Calculated properties

r²SCAN+rVV10 predicts that BaPd(111) grown on RuAl2(101) (remark: this method failed a lab check: work of separation) has a separation work of 1.93 J m⁻². r²SCAN+rVV10 predicts that Pnma SnSe(100) on R-3 La4Ti3O12(0001) has a separation work of 0.603 J m⁻², a minimum interfacial distance of 2.28 Å and an interface dipole potential step ΔV of 1.04 eV. r²SCAN+rVV10 gives P63/mmc C(0001) on I4/mmm Ba2PbO4(101), fit 2 (remark: this method failed a lab check: work of separation) a separation work of 0.316 J m⁻². r²SCAN+rVV10 gives Mg(10-10) grown on GdAlO3(100), lattice match 2 (remark: this method failed a lab check: work of separation) a separation work of 1.24 J m⁻². r2SCAN gives Er2MgSi2 [P4/mbm] a volume of 21.0 Å3/atom. r²SCAN+rVV10 predicts that Fm-3m Ag(110) on Pna21 BeSiN2(010) has a minimum interfacial distance of 2.36 Å and an interface dipole potential step ΔV of -0.574 eV. r²SCAN+rVV10 gives Sr2Si(001) grown on NaCl(100) a separation work of 0.387 J m⁻², a minimum interfacial distance of 2.99 Å and an interface dipole potential step ΔV of 0.755 eV. r²SCAN+rVV10 predicts that NiF2(100) grown on Te(10-10) has a separation work of 0.414 J m⁻², a minimum interfacial distance of 2.98 Å and an interface dipole potential step ΔV of 1.08 eV. r²SCAN+rVV10 with HSE06 band edges gives Fm-3m LaSe(100) on I-42d MgGeAs2(110), fit 2 (remark: this method failed a lab check: a barrier's change between two metals on one substrate) an n-type barrier height of 0.474 eV and a p-type barrier height of 1.04 eV. r²SCAN+rVV10 with HSE06 band edges predicts that the SrH2(001)/hexagonal ZnS(10-10) [4H polytype] interface has a VBM of the film relative to the substrate of -0.875 eV and a CBM of the film relative to the substrate of -0.106 eV. r2SCAN predicts that Mg2ScO3 [Immm] has a crystal density of 3.89 g/cc, a decomposition energy ΔEd (compound minus competing phases) of 222 meV/atom, an E_coh of 5.53 eV atom⁻¹ and a Fermi-level density of states of 0.18 per eV per atom. a dielectric-dependent hybrid with spin–orbit coupling predicts that the interface of BiAlxY1−xO3 (x = 0.25) with KTaO3 grown on LaScO3(001) has a VBM of the first layer relative to the second layer of 0.807 eV, a theoretical Eg(first layer) of 3.56 eV and a theoretical Eg(second layer) of 3.65 eV.